Calculated properties

With binary-encounter-Bethe (BEB) theory on G0W0 levels//ωB97X-D3(BJ), we obtain for gaseous NbF5(CO) (name: carbonylpentafluoroniobium) (remark: not checked against measurements) an electron-impact TICS at 200 eV of 11.3 Å², an electron-impact TICS at 500 eV of 7.46 Å² and an electron-impact TICS at 1000 eV of 4.76 Å².